First-principles data

crystal & space group & system & method & remark & magnetization M [Bohr magnetons per atom] \\
\hline
TiTaO₄ & Cmc2₁ & - & DFT (PBE) & - & 0.17 \\
MnFePtNi & Pmmm & +2.4% uniaxial deformation along [100] & DFT (PBE) & - & 1.76 \\
V₃Mn₃Sn₂ & P6̄m2 & biaxially strained by +1.6% in the (0001) plane & revPBE & - & 0.34 \\
FeNi5 & P-3m1 & - & r2SCAN meta-GGA & - & 1.07 \\
layered LiCrO₂ & R3̄m & - & DFT-LDA & not the ground state & 0.75 \\
KLiMnS2 & I-4m2 & - & DFT (PBE) & not the ground state & 1.00 \\
rutile VO₂ & P4₂/mnm & biaxially strained by -1.2% in the (001) plane & WC & - & 0.33 \\
Na2VF6 & P-31m & - & r2SCAN meta-GGA & - & 0.11 \\
Nb₄VN₅ & I4/mmm & - & optB86b-vdW & - & 0.10 \\
Ca₃Ru₂O₇ & I4/mmm & - & optB88-vdW & - & 0.32 \\
CoF2 & P42/mnm & -1.5% biaxial strain in the (001) plane & DFT (PBE) & - & 0.00 \\
hexagonal BaVSe₃ & - & biaxially strained by +3% in the (0001) plane & DFT (PBE) & - & 0.17 \\
HfMnGa₂ & Cmmm & - & AM05 & - & 0.61 \\
VAsBr & P3m1 & +2% uniaxial deformation along [11̄00] & optB88-vdW & - & 0.30 \\
CoNi₃SiV₃ & Pm & - & DFT (PBEsol) & - & 0.17 \\
KTiSe₂ & R3m & biaxially strained by -3% in the (0001) plane & DFT (PBEsol) & - & 0.00 \\